| Formula | Symmetry | System | Method | Lowest optical phonon at the zone centre (negative if imaginary) [cm⁻¹] |
|---|---|---|---|---|
| Mo2CrTaN4 | P-3m1 | - | MACE-MPA-0 (machine-learned potential) | 100.0 |
| TaSiP | P4/nmm | - | SevenNet-l3i5 (machine-learned potential) | 99.28 |
| C24H12Cl4N4O2S8 | P-1 | at 0.5 GPa | r2SCAN+D3(BJ) | 39.11 |
| Mo$_{5}$Cr | C2/m | - | MACE-MPA-0 (machine-learned potential) | 141.6 |